{"formula": "Al2InP3", "sg": "Cm, no. 8", "case": "tin atom occupying an indium lattice site (SnIn) (site 2 of 2), sublattice concentration 1/6", "xc": "DFT-PBE", "remark": "doubtful: it includes the strain energy of another functional's geometry", "substitutional energy [eV]": 1.1}
{"formula": "Al3Ga3N5P", "sg": "P3m1, no. 156", "case": "cadmium atom occupying a gallium lattice site (CdGa) (site 2 of 3), sublattice concentration 1/9", "xc": "DFT-PBE", "substitutional energy [eV]": 1.2}
{"formula": "SnSi2Ge3", "sg": "P3m1, no. 156", "case": "bismuth atom occupying a tin lattice site (BiSn), sublattice concentration 1/4", "xc": "DFT-PBEsol", "remark": "doubtful: it includes the strain energy of another functional's geometry", "substitutional energy [eV]": 0.9}
{"formula": "Ga2AlAs3", "sg": "Imm2", "case": "Fe substituting for Ga, 1 in 10", "xc": "DFT-PBE", "remark": "doubtful: it includes the strain energy of another functional's geometry", "substitutional energy [eV]": 1.9}
{"formula": "nitratine (sodium nitrate)", "sg": "R-3c, no. 167", "case": "mercury atom occupying a sodium lattice site (HgNa), sublattice concentration 1/8", "xc": "PBE+D3", "remark": "doubtful: it includes the strain energy of another functional's geometry", "substitutional energy [eV]": 4.0}
{"formula": "Sn2Ge3", "sg": "Cm", "case": "In substituting for Ge (site 6 of 6), 1 in 18", "xc": "PET-OMat-S (machine-learned potential)", "substitutional energy [eV]": 0.4}
{"formula": "tungsten", "sg": "Im-3m, no. 229", "case": "zinc on a lattice site (ZnW), sublattice concentration 1/32", "xc": "DFT (r2SCAN)", "remark": "doubtful", "substitutional energy [eV]": 1.1}
{"formula": "β-Y2Si2O7", "sg": "C2/m", "case": "In substituting for Y, 1 in 8", "xc": "DFT (r2SCAN)", "substitutional energy [eV]": 5.6}
{"formula": "LiRhB2", "sg": "P-6m2", "case": "C substituting for B, 1 in 12", "xc": "DFT-PBEsol", "substitutional energy [eV]": 0.8}
{"formula": "chalcopyrite zinc tin phosphide", "case": "antimony atom occupying a tin lattice site (SbSn), sublattice concentration 1/8", "xc": "DFT-PBEsol", "substitutional energy [eV]": 1.3}
{"formula": "Cr2Nb2CN", "sg": "P4mm, no. 99", "case": "zirconium atom occupying a niobium lattice site (ZrNb) (next to 4 C and 1 N), sublattice concentration 1/8", "xc": "DFT (r2SCAN)", "substitutional energy [eV]": -0.2}
{"formula": "PtTe", "sg": "R-3m", "case": "Bi substituting for Pt, 1 in 14", "xc": "PET-OMat-S (machine-learned potential)", "substitutional energy [eV]": 1.3}
{"formula": "ordered Ta0.8Nb0.2N", "sg": "P-6m2, no. 187", "case": "molybdenum atom occupying a niobium lattice site (MoNb), sublattice concentration 1/4", "xc": "DFT-PBEsol", "substitutional energy [eV]": 1.5}
{"formula": "ordered Hf0.75Zr0.25O2", "sg": "Pmm2, no. 25", "case": "indium atom occupying a hafnium lattice site (InHf) (site 1 of 2), sublattice concentration 1/6", "xc": "DFT-PBE", "remark": "doubtful: it includes the strain energy of another functional's geometry", "substitutional energy [eV]": 8.1}
{"formula": "In2Ga3PAs4", "sg": "Cm", "case": "Sn substituting for Ga (site 2 of 3), 1 in 9", "xc": "MACE-MPA-0+D3(BJ) (machine-learned potential)", "substitutional energy [eV]": 0.9}
{"formula": "WSSe", "sg": "P3m1, no. 156", "case": "antimony atom occupying a selenium lattice site (SbSe) (site 2 of 4), sublattice concentration 1/12", "xc": "SevenNet-0+D3(BJ) (machine-learned potential)", "substitutional energy [eV]": 1.1}
{"formula": "iridium dioxide", "sg": "P42/mnm, no. 136", "case": "gallium atom occupying an iridium lattice site (GaIr), sublattice concentration 1/8", "xc": "PET-OMAD-S (machine-learned potential)", "substitutional energy [eV]": -2.4}
{"formula": "SrLi2GeS4", "sg": "I-42m, no. 121", "case": "bismuth atom occupying a germanium lattice site (BiGe), biaxial ε_∥ = +0.8% on (001), doping level 1/4", "xc": "DFT-PBE", "remark": "doubtful: it includes the strain energy of another functional's geometry", "substitutional energy [eV]": 2.2}
{"formula": "hafnium ditelluride", "case": "bismuth atom occupying a tellurium lattice site (BiTe) in a sheet, sublattice concentration 1/24", "xc": "DFT (r2SCAN)", "remark": "doubtful: it includes the strain energy of another functional's geometry", "substitutional energy [eV]": 1.9}
{"formula": "AlN", "case": "Si substituting for Al in a sheet, 1 in 16", "xc": "PET-OMat-S (machine-learned potential)", "substitutional energy [eV]": 0.3}
{"formula": "ordered Cd0.25Mg0.75O", "sg": "P-4m2, no. 115", "case": "gallium atom occupying a magnesium lattice site (GaMg) (site 2 of 2), sublattice concentration 1/12", "xc": "MACE-MPA-0 (machine-learned potential)", "substitutional energy [eV]": 1.5}
{"formula": "Ge5Si", "sg": "P3m1", "case": "B substituting for Si, 1 in 4", "xc": "DFT (LDA)", "substitutional energy [eV]": 0.9}
{"formula": "InSc3N4", "sg": "Pmm2", "case": "Hg substituting for Sc (site 3 of 3), under +2% of biaxial strain in the (001) plane ({10-10} on the underlying hexagonal axes), 1 in 12", "xc": "DFT-PBEsol", "remark": "doubtful: it includes the strain energy of another functional's geometry", "substitutional energy [eV]": 6.9}
{"formula": "NaCu2", "sg": "Fd-3m", "case": "Cd substituting for Cu, 1 in 16", "xc": "PET-OMat-S (machine-learned potential)", "substitutional energy [eV]": -0.1}
{"formula": "GeSiCSn", "sg": "P3m1", "case": "Sb substituting for Sn, 1 in 9", "xc": "PBE+D3(BJ)", "remark": "doubtful: it includes the strain energy of another functional's geometry", "substitutional energy [eV]": 1.4}
{"formula": "GeSi5N8", "sg": "Pm", "case": "O substituting for N (site 8 of 8), 1 in 16", "xc": "MACE-MPA-0 (machine-learned potential)", "substitutional energy [eV]": -1.9}
{"formula": "InGaAsSb", "sg": "R3m", "case": "P substituting for As, under +1.5% of biaxial strain in the (0001) plane (on the ordered crystal's own axes), 1 in 7", "xc": "DFT (LDA)", "substitutional energy [eV]": 0.2}
{"formula": "Ga3PSb2", "sg": "P3m1, no. 156", "case": "sulfur atom occupying a phosphorus lattice site (SP) (site 1 of 2), sublattice concentration 1/6", "xc": "DFT-PBE", "substitutional energy [eV]": 0.0}
{"formula": "rock salt cesium chloride", "sg": "Fm-3m, no. 225", "case": "sulfur atom occupying a chlorine lattice site (SCl), sublattice concentration 1/16", "xc": "revPBE+D3(BJ)", "remark": "doubtful: it includes the strain energy of another functional's geometry", "substitutional energy [eV]": 3.5}
{"formula": "VSi2", "sg": "P3112", "case": "Bi substituting for Si, 1 in 18", "xc": "MACE-MPA-0 (machine-learned potential)", "substitutional energy [eV]": 3.8}
{"formula": "delta-Pd2Al3", "sg": "P-3m1", "case": "Cd substituting for Al (6-fold site), 1 in 18", "xc": "rSCAN", "remark": "doubtful: it includes the strain energy of another functional's geometry", "substitutional energy [eV]": 1.3}
{"formula": "litharge (lead monoxide)", "case": "tin atom occupying a lead lattice site (SnPb), sublattice concentration 1/16", "xc": "DFT (r2SCAN)", "remark": "doubtful: it includes the strain energy of another functional's geometry", "substitutional energy [eV]": -0.3}